Within r2SCAN meta-GGA, Pd₅InAs (P4/mmm, no. 123) is found to have a shear modulus G of 59 GPa and an E of 157 GPa.
Mg2TaN3 (Cmc21) was studied in r2SCAN meta-GGA, where its shear modulus G equals 57 GPa and its E equals 150 GPa.
Within r2SCAN meta-GGA, YMoN₃ (Pna2₁, no. 33) is found to have a shear modulus G of 75 GPa and an E of 195 GPa.
EuGe2-type CaSi2 (P-3m1) was studied in r2SCAN meta-GGA, where its shear modulus G equals 39 GPa and its E equals 97 GPa.
ternary skutterudite Ge₃Ir₂S₃ (R-3, no. 148) was studied in r2SCAN meta-GGA, where its shear modulus G equals 87 GPa and its E equals 215 GPa.
ordered CaTe₀.₇₅S₀.₂₅ (R3m, no. 160) was studied in r2SCAN meta-GGA, where its shear modulus G equals 4 GPa and its E equals 12 GPa.
NdTa₃O₉ (P2₁/m, no. 11) was studied in r2SCAN+rVV10, where its shear modulus G equals 113 GPa and its E equals 289 GPa.
Within r2SCAN meta-GGA, In2HfO5 (Pnma) is found to have a shear modulus G of 63 GPa and an E of 168 GPa.
Within r2SCAN meta-GGA, HgGa₂Se₃ (C2/m, no. 12) is found to have a shear modulus G of 10 GPa and an E of 26 GPa.
Ni₂Pa₃B₂N₃ (I4/mmm, no. 139) was studied in r2SCAN meta-GGA, where its shear modulus G equals 119 GPa and its E equals 305 GPa.
Within r2SCAN meta-GGA, Y3Ni4Ga4 (I-43m) is found to have a shear modulus G of 38 GPa and an E of 103 GPa.
Ba₃Hf₂O₇ (I4/mmm, no. 139) was studied in r2SCAN+rVV10, where its shear modulus G equals 76 GPa and its E equals 193 GPa.
Within r2SCAN+rVV10, α-BaZr(PO₄)₂ (C2/m, no. 12) is found to have a shear modulus G of 37 GPa and an E of 93 GPa.
Within r2SCAN meta-GGA, RhZn (Pm-3m) is found to have a shear modulus G of 84 GPa and an E of 220 GPa.
Within r2SCAN meta-GGA, ZrSnO₄ (P2/c, no. 13) is found to have a shear modulus G of 79 GPa and an E of 208 GPa.
GdPb3 (Pm-3m) was studied in r2SCAN+rVV10, where its shear modulus G equals 13 GPa and its E equals 38 GPa.